Computed values

alpha-Al2O3, Au_i, charge 0, spin 1/2, about C1 symmetry, nucleus: Au with 3 O at 2.13 to 2.23 Å and 4 Al at 2.28 to 2.41 Å, part of the defect and with the most spin; DD-PBE0 on HSE06 geometries (remark: this charge is never the stable one); site spin magnetisation (Voronoi-cell integration) 0.241 electrons
ordered Hf0.5Zr0.5O2 (space group Pc, #7), (H_i + La_Hf) complex, polar orthorhombic phase, Hf and Zr in alternate (001) planes, charge -1, spin 1/2, about C1 symmetry, nucleus: Zr with 7 O at 2.03 to 2.30 Å, 3.53 Å from the atom with the most spin; PBEsol on HSE06 geometries (remark: this charge is never the stable one); site spin magnetisation (Voronoi-cell integration) 0.009 electrons
hexagonal GaN, Pt_Ga, charge +1, spin 1, about Cs symmetry, nucleus: Pt with 4 N at 1.99 to 2.11 Å, part of the defect and with the most spin; PBEsol on HSE06 geometries (remark: the ground state is unsure); site spin magnetisation (Voronoi-cell integration) 0.832 electrons
4H-SiC, (C_i + Mg_Si) complex, 4H polytype, charge -1, spin 1/2, on the quasi-cubic site of Si, about Cs symmetry, nucleus: Si with 4 C at 1.82 to 1.91 Å, 3.28 Å from the atom with the most spin, mean of 2 alike; r2SCAN on HSE06 geometries; site spin magnetisation (Voronoi-cell integration) 0.005 electrons
tetragonal SrTiO3 (space group I4/mcm), Pd on Ti's site, charge -2, spin 1, about Ci symmetry, nucleus: Pd with 6 O at 2.12 Å, part of the defect and with the most spin; DD-PBE0 on HSE06 geometries (remark: some of the distortion may be the host's own); site spin magnetisation (Voronoi-cell integration) 1.345 electrons
diamond-cubic Ge (space group Fd-3m), Ga on Ge's site next to a vacancy of Ge, at the measured lattice, charge 0, spin 1/2, about Cs symmetry, nucleus: Ge with 3 Ge at 2.47 to 2.48 Å, with the most spin; DD-PBE0 on HSE06 geometries (remark: sensitive to the k-mesh); site spin magnetisation (Voronoi-cell integration) 0.300 electrons
3C-GaP, Hg_Ga, charge 0, spin 1/2, about Cs symmetry, nucleus: Ga with 4 P at 2.33 to 2.37 Å, 2.33 Å from the atom with the most spin; PBEsol on HSE06 geometries (remark: probably depends on the cell's size; sensitive to the k-mesh); site spin magnetisation (Voronoi-cell integration) 0.002 electrons
rutile SnO2 (space group P4_2/mnm, #136), Rh_Sn, charge +1, spin 1, about D2h symmetry, nucleus: Sn with 6 O at 2.06 to 2.08 Å, 5.87 Å from the atom with the most spin, mean of 4 alike; DD-PBE0 on HSE06 geometries; site spin magnetisation (Voronoi-cell integration) 0.000 electrons
monoclinic HfO2, Ba_Hf, charge -1, spin 1/2, about C1 symmetry, nucleus: Hf with 7 O at 2.02 to 2.32 Å, 2.12 Å from the atom with the most spin; PBEsol on HSE06 geometries (remark: this charge is never the stable one); site spin magnetisation (Voronoi-cell integration) 0.004 electrons
argutite (GeO2), Ni_Ge, charge -1, spin 1/2, about D2h symmetry, nucleus: Ni with 6 O at 1.88 to 2.00 Å, part of the defect and with the most spin; r2SCAN on HSE06 geometries; site spin magnetisation (Voronoi-cell integration) 0.889 electrons
beta-Si3N4 (space group P63/m), Se on N's site, charge +2, spin 1/2, on the N site with 3 Si at a mean 1.73 Å, about C3h symmetry, nucleus: Si with 4 N at 1.72 to 1.74 Å, 4.4 Å from the atom with the most spin, mean of 6 alike; HSE; site spin magnetisation (Voronoi-cell integration) 0.000 electrons
diamond cubic Si (space group Fd-3m, #227), (S_Si + Pt_Si) complex, charge -1, spin 1/2, about Cs symmetry, nucleus: Si with 4 Si at 2.36 to 2.37 Å, 5.96 Å from the atom with the most spin, mean of 2 alike; DD-PBE0 on HSE06 geometries (remark: this charge is never the stable one); site spin magnetisation (Voronoi-cell integration) 0.032 electrons